First-principles data

| crystal | symmetry | theory | layer thickness d (between outermost atomic centres) [Å] | relaxation strain of the exfoliated layer [%] | repeat distance per layer in the bulk [Å] | distance of closest approach between atoms of different layers [Å] |
|---|---|---|---|---|---|---|
| monoclinic AsSe2 | C2/m, no. 12 | r²SCAN+rVV10 | 3.08 | 0.0 | 5.32 | 3.53 |